With rev-vdW-DF2, we obtain for atomic hydrogen on the (111) surface of ferromagnetic nickel (the most weakly bound atom of an adsorbed layer of 14.7 H atoms/nm² (7 per cell), with the others left on the surface, most stable site) a maximum host-atom displacement induced by all H atoms in the cell of 0.08 angstrom and a host deformation energy E_def (per cell, all H atoms combined) of 0.07 eV.
With rev-vdW-DF2, we obtain for atomic F on the stepped Ir(211) surface (1.4 F atoms/nm², most stable site) a largest atomic displacement in the host lattice of 0.06 angstrom and a strain energy in the host matrix of 0.09 eV.
Calculations on subsurface interstitial O under the Si-terminated hexagonal MoSi2(10-11) surface (the most weakly bound atom of an adsorbed layer of 9.8 O atoms/nm² (7 per cell), with the others left on the surface, most stable site 2.15 to 4.3 Å deep) with rev-vdW-DF2 (remark: the layer reconstructs the surface, and other reconstructions may be lower) yield a maximum host-atom displacement induced by all O atoms in the cell of 1.63 angstrom and a host deformation energy E_def (per cell, all O atoms combined) of 5.24 eV.
With rev-vdW-DF2, we obtain for atomic O on the Si-terminated C49-TiSi2(021) surface (axes a < c < b, the most weakly bound atom of an adsorbed layer of 4.9 O atoms/nm² (4 per cell), with the others left on the surface, most stable site) (remark: the real surface would probably be partly covered by its own adatoms) a maximum host-atom displacement induced by all O atoms in the cell of 0.51 angstrom and a host deformation energy E_def (per cell, all O atoms combined) of 1.72 eV.
With rev-vdW-DF2, we obtain for subsurface interstitial N under the Si/Ti-terminated TiSi(210) surface (axes b < c < a, the most weakly bound atom of an adsorbed layer of 10.3 N atoms/nm² (10 per cell), with the others left on the surface, most stable site 2.15 to 4.3 Å deep) (remark: the layer reconstructs the surface, and other reconstructions may be lower) a maximum host-atom displacement induced by all N atoms in the cell of 2.12 angstrom and a host deformation energy E_def (per cell, all N atoms combined) of 8.48 eV.
With rev-vdW-DF2, we obtain for the saddle point for H migration into the Al-terminated (100) surface of NiAl (1.5 H atoms/nm², between its most stable site up to 2.15 Å deep and that 2.15 to 4.3 Å deep) a largest atomic displacement in the host lattice of 0.66 angstrom and a strain energy in the host matrix of 0.35 eV.
With rev-vdW-DF2, we obtain for the transition state of nitrogen in-diffusion at the (100) surface of rhodium (the most weakly bound atom of an adsorbed layer of 5.2 N atoms/nm² (3 per cell), with the others left on the surface, between its most stable site on the surface and that up to 2.15 Å deep) a maximum host-atom displacement induced by all N atoms in the cell of 0.84 angstrom and a host deformation energy E_def (per cell, all N atoms combined) of 1.80 eV.
Calculations on the transition state of oxygen in-diffusion at the (10-10) surface of ruthenium (the most weakly bound atom of an adsorbed layer of 14.4 O atoms/nm² (10 per cell), with the others left on the surface, between its most stable site up to 2.15 Å deep and that 2.15 to 4.3 Å deep) with rev-vdW-DF2 yield a maximum host-atom displacement induced by all O atoms in the cell of 0.63 angstrom and a host deformation energy E_def (per cell, all O atoms combined) of 3.73 eV.
Calculations on interstitial F in the Mo(110) subsurface (the most weakly bound atom of an adsorbed layer of 10.7 F atoms/nm² (6 per cell), with the others left on the surface, most stable site 2.15 to 4.3 Å deep) with rev-vdW-DF2 yield a maximum host-atom displacement induced by all F atoms in the cell of 0.45 angstrom and a host deformation energy E_def (per cell, all F atoms combined) of 3.15 eV.
With rev-vdW-DF2, we obtain for the saddle point for O migration into the Si-terminated (10-12) surface of NbSi2 (the most weakly bound atom of an adsorbed layer of 9.8 O atoms/nm² (10 per cell), with the others left on the surface, between its most stable site on the surface and that up to 2.15 Å deep) (remark: the layer reconstructs the surface, and other reconstructions may be lower; the saddle leads to a state with another adatom moved) a maximum host-atom displacement induced by all O atoms in the cell of 1.51 angstrom and a host deformation energy E_def (per cell, all O atoms combined) of 6.76 eV.